DFT results

Q: What does DFT (PBEsol) give for a neutral cobalt-on-zirconium antisite defect in AuCo2Zr2 (space group P4/mbm) (30 atoms/cell)?
A: The density of states within about 0.4 eV of the Fermi level is 1.004 states/eV per atom, the spin polarisation near the Fermi level is -7.81 % and the largest spin moment on one atom is 1.489 μB.

Q: What does r2SCAN0 give for tetradymite-type Bi2Te2Se?
A: The calculated widest gap near the Fermi level is 1.571 eV and the calculated gap between filled and empty levels is 1.571 eV.
Experimentally, Bi2Te2Se (R-3m) has a band gap of 0.3 eV (n-type).

Q: What does HISS+SOC give for a (001) film of SrNi2In2 (about 10 Å thick (on the ordered crystal's own axes), with Al for the outermost In)?
A: The calculated band gap is 0.0 eV.

Q: What does r2SCAN meta-GGA give for silicon at the germanium position (9-fold site) in Ni4Sc3Ge4 (space group Immm) (1 in every 12 substituted)?
A: The substitution energy is -0.1 eV.

Task: estimate the PBEsol+SOC result for Pd2Co (space group Immm).
Answer: magnetic moment 0.9 μB per atom

Q: What does EAM (force field) give for W2Mo9 (space group C2/m)?
A: The bulk modulus is 283 GPa.

Q: What does HSEsol give for the (010) surface of Ag3InSn2 (space group Cmcm) (4.3 Å film)?
A: The density of states within about 0.2 eV of the Fermi level is 0.368 states/eV per atom.

Task: estimate the MS0 result for a neutral arsenic-site vacancy in AgCsSiAs2 (space group C2/m) (30-atom supercell, referenced to the pure elements) (remark: doubtful: it includes the strain energy of another functional's geometry).
Answer: formation energy 2.3 eV

Task: estimate the TM result for the (100) surface of Al2Ga3As5 (space group I-4m2) (6.0-Å-thick slab).
Answer: calculated smallest direct gap 0.710 eV
When Al0.40Ga0.60As (alloy, F-43m) is measured, the band gap is 1.92 eV (film, 296 K, band-edge photoluminescence peak energy, composition by AES).

Task: estimate the GAM result for In2IrCa (space group Cmcm) (remark: doubtful: it includes the strain energy of another functional's geometry).
Answer: formation energy -0.1 eV per atom

Task: estimate the DFT (PBEsol) result for IrPd2Zn5 (space group I4/mmm).
Answer: density of states within about 0.4 eV of the Fermi level 0.292 states/eV per atom

Q: What does r2SCAN meta-GGA give for neutral hydrogen in an interstitial position in SnHfZn4O8 (space group P2/m) (28 atoms/cell)?
A: The largest shift of a host atom is 0.312 Å.

Task: estimate the HSE06 hybrid DFT result for a (0001) film of Mg4PdAu2 (about 15 Å thick (on the ordered crystal's own axes), with Ag for the outermost Mg).
Answer: work function 3.9 eV

Task: estimate the r2SCAN+rVV10+SOC result for a neutral Al-on-Ga antisite (site 2 of 2) in Ga3AlN2P2 (space group Amm2) (32-atom cell).
Answer: calculated gap between filled and empty levels 0.000 eV

Task: estimate the MS0 result for the (100) surface of In5PAs4 (space group Imm2) (6.4 Å film) (remark: doubtful: it includes the strain energy of another functional's geometry).
Answer: surface energy 0.6 J/m²

Q: What does TPSSh give for In4Al2P2Sb3As (space group Pm)?
A: The median energy of the optical transitions is 4.120 eV.

Task: estimate the DFT (PBEsol) result for the (100) surface of RuTa8 (space group I4/mmm) (9.7-Å-thick slab).
Answer: surface energy 3.2 J/m²

Task: estimate the PET-OMat-S (machine-learned potential) result for AlCu2Sc3 (space group P4/mmm).
Answer: volume 18 Å³ per atom

Task: estimate the rVV10 result for a two-dimensional (2D) nanosheet of InGeTe3 (space group R-3) (1-layer).
Answer: formation energy -0.1 eV per atom

Task: estimate the DFT (PBEsol) result for the (010) surface of Zn4CdTe5 (space group Cm) (4.3-Å-thick slab).
Answer: ionization energy 5.4 eV

Q: What does r2SCAN meta-GGA give for CuRu5Mo2 (space group Amm2)?
A: The volume is 14 Å³ per atom.

Q: What does rev-vdW-DF2 give for selenium at the bromine position (site 3 of 4) in Sc7CBr12 (space group R3) (1 in every 24 substituted)?
A: The density of states within about 0.4 eV of the Fermi level is 0.426 states/eV per atom.

Task: estimate the r2SCAN meta-GGA result for SnNi3Rh4 (space group I4/mmm) (remark: doubtful).
Answer: magnetic moment 0.6 μB per atom

Task: estimate the r2SCAN meta-GGA result for Cu12PtNi (space group P-1).
Answer: formation energy 0.0 eV per atom